With B3LYP-D4/C-PCM, we obtain for the first intermediate in the aqueous cleavage of the Si-N bond of Si(NHSiH3)2(OH)-NHSiH3 (a cluster model of silicon nitride) by F⁻ with NH4⁺ (3 further explicit waters, etchant at 1 mol/L, its parts already together, associative path; at this point: adduct) a Si-N distance (bond to the leaving group) of 1.764 Å, a Si-F distance (new bond) of 1.792 Å and an angle between the new bond and the bond to the leaving group of 87 degrees. Calculations on atomic I adsorbed on Si-terminated CoSi2(111) precovered with 0.7 iPr-dad per nm² (1.49 nm² cell, iPr-dad: 1,4-diisopropyl-1,4-diazabutadiene) with RPBE//rev-vdW-DF2 (remark: the same calculation in rev-vdW-DF2 missed its lab check on clean surfaces) yield an adsorption energy (negative if bound) of -1.99 eV. With DFT-HSE06, we obtain for Hf-site Zn near the a-HfO2/a-In3GaZn2O8 interface (layer: amorphous In3GaZn2O8, distance from interface 1: 0.1 Å, bonded atoms: 6 O) (remark: one site in one model; a metastable level; this method missed its lab check) a transition level above valence band of amorphous In3GaZn2O8 (-1/-2) of 1.05 eV, a transition level below conduction band of amorphous In3GaZn2O8 (-1/-2) of 1.21 eV, a transition level above valence band of amorphous HfO2 (-1/-2) of 1.46 eV and a transition level below conduction band of amorphous HfO2 (-1/-2) of 4.09 eV. With DD-r2SCAN, we obtain for the germanium-nitrogen pair (Ge_{Zr}–N_{O}) in m-ZrO2 (ground-state structure at each charge state q) (remark: not checked against measurements) a relaxation volume (charge -1, Fermi level at the valence band top) of 3.0 Å³, a relaxation volume (charge -1, Fermi level at the conduction band bottom) of 2.7 Å³, a slope of the formation energy with tensile biaxial strain in the (001) plane (charge -1, Fermi level at the valence band top) of 34 meV/% and a slope of the formation energy with tensile strain under uniaxial stress along [100] (charge -1, Fermi level at the valence band top) of -91 meV/%. With DFT-r2SCAN, we obtain for Zr segregant at the O-terminated Ir(111)/SiO2(0001) coincidence interface (SiO2 as α-quartz) (area per solute 0.83 nm², supercell with 13:4 surface cells, rotation angle 13.9°, in-plane strains in SiO2 of -0.4% and -0.4%) (remark: this method missed its lab check; an idealized interface, with no sites tried inside the SiO2; the partner has distorted; may depend strongly on the coverage; the fracture surfaces are metastable; the bare oxygen-rich face may have a lower form) a Rice-Wang change in the work of separation per solute atom (negative if embrittling) (solute on the Ir fracture surface) of 3.42 eV and a change in the work of separation per area (solute on the Ir fracture surface) of 0.66 J/m². Calculations on Be_{i} diffusion in TiSi2 (No. 63) (lattice constants a < c < b) with DFT-r2SCAN yield a Bader charge of Be (at the transition state) of 1.17 e, a magnetic moment of Be (at the transition state) of 0 μB, a relaxation volume (at the transition state) of 12.3 Å³, a shortest Be-Si distance (at the transition state) of 2.03 Å and a shortest Be-Ti distance (at the transition state) of 2.46 Å. Calculations on gaseous ScH(tBu)2 (name: bis(tert-butyl)hydridoscandium) with ωB97X-D3(BJ) yield a Hirshfeld charge on the Sc atom of 0.46 e, a Hirshfeld charge on the lone H on the central Sc of -0.27 e, a least positive Hirshfeld charge on one tert-butyl ligand of -0.11 e and a most positive Hirshfeld charge on one tert-butyl ligand of -0.09 e. Calculations on a Ti atom (bonded to 1 O at 1.81 Å and 5 N at 2.04 to 2.23 Å; bonded to the added O; in the electrode's outer plane) at interstitial O (1.8 Å into the amorphous Ta2O5 from the electrode's outer plane) in a stack of amorphous Ta2O5 between TiN(001) electrodes with 5.2 more O per nm² with PBEsol ΔSCF on r2SCAN geometries (remark: atoms' shifts narrowly missed their lab check; one small model of the interface; includes a wider rearrangement of the stack; atoms move off their sites) yield a core-level Ti 2p3/2 binding energy (from the Fermi level, calibrated to one measured line) of 456.23 eV, a core-level Ti 2p binding-energy shift (relative to the mean line inside the electrode without the defect) of 0.73 eV, an initial-state part of the Ti 2p shift (relative to the mean line inside the electrode without the defect) of 0.37 eV and a final-state (screening) part of the Ti 2p shift (relative to the mean line inside the electrode without the defect) of 0.36 eV. With DFT-r2SCAN, we obtain for F-43m AlSb containing 5.4×10²⁰ cm⁻³ of Si_Al defects (3.12% of Al sites) (neutral dopant repeated periodically, cell clamped at the dopant-free r2SCAN+rVV10 lattice, SO coupling ignored) (remark: not checked against measurements; its carriers are neither clearly free nor bound) a theoretical mean energy of the impurity band in the gap (above the valence band edge) of 1.43 eV, a theoretical bottom of the impurity band in the gap (above the valence band edge) of 1.06 eV, a theoretical top of the impurity band in the gap (above the valence band edge) of 1.57 eV, a filling of the impurity band in the gap of 49 %, a share on Si of the impurity band in the gap of 18 % and a share on Si's neighbors of the impurity band in the gap of 42 %. Calculations on the oxidation of the Si-Si bond in the silicon cluster model Si(SiH3)F2-SiH3 by H2O2 in aqueous solution (no further explicit waters, etchant at 1 mol/L, one-step oxidation) with r2SCAN-D4/SMD//B3LYP-D4 (remark: this method missed its lab check; the change with temperature is unreliable; a closed shell was kept, though an open one is lower) yield a log10 of the Eyring rate per bond in s⁻¹ (80 °C, 1 mol/L of etchant) of 2.1. Calculations on a Ga atom (bonded to 4 O at 1.83 to 1.91 Å) (the lower in coupling of 2 such) in non-crystalline In-Ga oxide of metal composition In:Ga = 1:5 (non-defective cell, melt-quench realization 5) with LAK on r2SCAN geometries (remark: such values missed their lab check; a learned potential made the glass) yield a quadrupole coupling C_Q of ⁷¹Ga of -16.3 MHz. Calculations on antisite gallium on the arsenic sublattice (Ga_{As}) in GaAs (net spin moment: 1 μB for charge -1, 0 μB for charge -2) with DFT-r2SCAN (remark: such values missed their lab check) yield an emission width at 0 K (electron capture at charge -1) of 0.15 eV and an emission width at 0 K (hole capture at charge -2) of 0.11 eV. With r2SCAN+rVV10, we obtain for the etch step (*Ge)2(*GeCl)GeCl + H2O(g) → (*Ge)2GeCl(OH) + *GeHCl (H2O breaking the Ge-Ge dimer bond) on Cl-terminated Ge(100)-(2×1) (one Cl per dimer atom) (cell area 1.28 nm²) (remark: not checked against measurements) an adsorption energy before reaction (negative if bound) of -0.59 eV. With optB88-vdW//rev-vdW-DF2, we obtain for EtCp adsorbed on Ni/Si-terminated NiSi(111) precovered with 1.3 (EtCp) per nm² (supercell area of 1.54 nm²) (remark: the same calculation in rev-vdW-DF2 missed its lab check on clean surfaces) a formation energy (against CH4(g) and H2(g)) of 5.21 eV. Calculations on sodium substituting for aluminum (Na_{Al}) in ScAl (No. 221) with DFT-r2SCAN yield a Bader charge of Na of 0.68 e, a magnetic moment of Na of 0 μB, a relaxation volume of 10.4 Å³, a shortest Na-Sc distance of 2.95 Å and a shortest Na-Al distance of 3.33 Å. Calculations on CoI* → Co* + I* on Co(0001) with harmonic transition-state theory on r2SCAN+rVV10//rev-vdW-DF2 (remark: the same calculation in rev-vdW-DF2 missed its lab check on barriers) yield a log10 of the forward rate constant in s⁻¹ (200 °C) of 10.6, a log10 of the forward rate constant in s⁻¹ (300 °C) of 10.9, a log10 of the forward rate constant in s⁻¹ (400 °C) of 11.1 and a log10 of the backward rate constant in s⁻¹ (300 °C, per site at unit coverages) of 10.1. With r2SCAN-D4/SMD//B3LYP-D4, we obtain for Ge–Si bond oxidation by aqueous H2O2/HF in the Ge(OH)3-SiH3 cluster model of SiGe (multi-step oxidation pathway, 3 extra explicit waters, 1 mol L⁻¹ pre-associated etchant) (remark: this method missed its lab check; in ωB97M-V/SMD it lies below a neighboring minimum, so is no barrier from that side) a Gibbs energy of the third transition state relative to the separated reactants (2 H transfers, 25 °C) of -2.8 kJ/mol. With PBEsol on HSE06 geometries, we obtain for substitutional technetium on the hafnium site in baddeleyite-type HfO$_{2}$ (charge +2, spin 1/2, about C1 symmetry, nucleus: O with 1 Tc at 1.99 Å and 3 Hf at 2.21 to 2.33 Å, 1.99 Å from the atom with the most spin) an isotropic ¹⁷O hyperfine coupling a of -0.38 MHz, an axial ¹⁷O hyperfine coupling b (A∥ = a + 2b) of -5.75 MHz, a quadrupole coupling eQVzz/h of ¹⁷O of -4.30 MHz and a net spin on the atom (in its Voronoi cell) of 0.030 electrons. With r2SCAN+rVV10, we obtain for layered hexagonal (held flat) BeO with Zn on 50% of the cation sites (stress-free, one quasi-random Be24Zn24O48 cell) a volume per cation site of 19.00 Å³ and a c/a ratio of 1.581. With DD-PBE0 on r2SCAN geometries, we obtain for interstitial W in borosilicate glass at 4 B : 15 Si (cell average, taking the minimum-energy configuration from each cell) (remark: not checked against measurements; the glass is a bond-switching model) a transition level above valence band (+3/+2) of 2.89 eV and a transition level above valence band (+2/0) of 5.38 eV. With harmonic transition-state theory on RPBE//rev-vdW-DF2, we obtain for the reaction Ni(Me-amd)2* + H* → Ni(Me-amd)* + HMe-amd* on Ni(111) (HMe-amd: N,N'-dimethylacetamidine, Me-amd: N,N'-dimethylacetamidinate) (remark: the saddle is only one stage's, and another may be higher; DFT didn't follow the whole path) a log10 of the forward rate constant in s⁻¹ (200 °C, per site at unit coverages) of 4.5, a log10 of the forward rate constant in s⁻¹ (300 °C, per site at unit coverages) of 6.5, a log10 of the forward rate constant in s⁻¹ (400 °C, per site at unit coverages) of 7.9 and a log10 of the backward rate constant in s⁻¹ (300 °C, per site at unit coverages) of 4.1. With r2SCAN+rVV10, we obtain for the IrO2/o-Hf0.5Zr0.5O2/IrO2 stack in short circuit ((001)-oriented Pca2_1 film, O-terminated (100) electrodes) (8 cation planes thick, ordered alloy, rutile IrO2 strained to fit the film, abrupt single-domain model, polarization counted from cubic fluorite, with 1 O removed for each outermost cation at its top interface, polarized away from the top interface, planes counted from the interface that the polarization points away from) (remark: not checked against measurements; an electrode reconstructed) a mean cation Bader charge in cation plane 7 of 2.66 e and a mean cation Bader charge in cation plane 8 of 2.62 e. Calculations on atomic O adsorbed as a layer on the Al-terminated (100) face of RuAl (oxygen coverage 5.6 nm⁻²) with rev-vdW-DF2 (remark: this method missed its lab check on pure metals) yield a mean adsorption energy per O atom (O taken from gaseous H2O minus H2, negative if exothermic) of -1.17 eV. Calculations on a single Pt adatom on Mg(0001) with r2SCAN+rVV10 (remark: this method missed its lab check on barriers; the search for paths was incomplete; the adatom is metastable, as it's lower once it enters or rearranges the surface; a saddle lies slightly off the traced path) yield a hopping diffusion barrier in the easiest direction of 0.198 eV and a barrier for exchange with a surface atom of 0.237 eV. Calculations on a single Ru atom adsorbed on Ru(10-15) with 13.3 preadsorbed O atoms per nm² (supercell area of 1.35 nm²) with rev-vdW-DF2 (remark: this method missed its lab check on clean surfaces; the layer rearranges into a higher form than its reference, and a lower one may exist; the search may have missed a lower arrangement of the layer) yield a formation energy (against Ru(s)) of 0.74 eV and a change in adsorption energy from the clean surface (positive if weaker) of 0.32 eV. With r2SCAN+rVV10, we obtain for 4H-SiC(11-20), clean before adsorbing 3.7 S nm⁻² (1.07 nm² supercell) a mean Bader charge before the modification (surface Si bonded to 1 S of the added atoms) of 2.75 e, a mean Bader charge after the modification (surface Si bonded to 1 S of the added atoms) of 2.65 e, a mean length of the intact back bonds to C before the modification (surface Si bonded to 1 S of the added atoms) of 1.794 Å and a mean length of the intact back bonds to C after the modification (surface Si bonded to 1 S of the added atoms) of 1.888 Å. Calculations on the band of the O-H stretch of hydrogen-bonded OH bonded to two Al (the lower in wavenumber of 2 such; one mode per cell) at the reacting site after the step O-H* + Si(nPr)Cl3 → O-Si(nPr)Cl2* + HCl on hydroxylated α-Al2O3(0001), with 15.3 bridging OH per nm² (1.4 nm² cell) with DFT-PBEsol (remark: the product may have lower forms) yield a mean length of the stretching bonds of 0.980 Å. Calculations on gaseous Te(SH) (name: (sulfanyl)tellurium) with binary-encounter-Bethe (BEB) theory on G0W0 levels//ωB97X-D3(BJ) (remark: not checked against measurements) yield a total electron-impact ionization cross section at 70 eV of 9.91 Å², a total electron-impact ionization cross section at 100 eV of 8.98 Å², a total electron-impact ionization cross section at 200 eV of 6.45 Å², a total electron-impact ionization cross section at 500 eV of 3.50 Å² and a total electron-impact ionization cross section at 1000 eV of 2.05 Å². Calculations on a near-interface V_Si in the ZrO2/SiO2/Si(001) gate stack (depth 7.2 Å into Si measured from interface 1, the upper Si(001) face facing SiO2, site bonded to 4 Si, Fermi energy at the Si VBM, μ_Si referenced to Si) with DFT-HSE06 (remark: one site in one model; the defect moves or rebonds away from this site; not checked against measurements) yield a formation energy (charge -1) of 4.75 eV. With HSE06+rVV10 on r2SCAN+rVV10 geometries, we obtain for single Ca atom on freestanding 1H-WSe2 monolayer with two adjacent Se column vacancies (four Se atoms missing) (remark: not checked against measurements; an electronic state is unsure; the highest hop lies on one face, not in the crossing; assumes that the spin changes freely; leaving the opening costs more) a barrier to pass through the sheet from where it lands of 1.87 eV. With r2SCAN on HSE06 geometries, we obtain for rhenium substituting for silicon (Re_{Si}) in β-Si3N4 (charge +2, spin 1/2, about Cs symmetry, nucleus: Si with 4 N at 1.71 to 1.79 Å, 3.17 Å from the atom with the most spin) (remark: the isotropic part lacks core polarization) an isotropic ²⁹Si hyperfine coupling a of -17.5 MHz and an axial ²⁹Si hyperfine coupling b (A∥ = a + 2b) of -2.04 MHz. Calculations on Mn on Ti's site in anatase TiO2 (I41/amd) (net spin 2 μB at charge +1 and 3 μB at charge 0) with DD-r2SCAN (remark: the same atoms are lower as another defect; the spin is unsure; may be a broken-symmetry spin state; such values missed their lab check) yield a vertical emission energy if radiative (electron capture at charge +1) of 1.69 eV.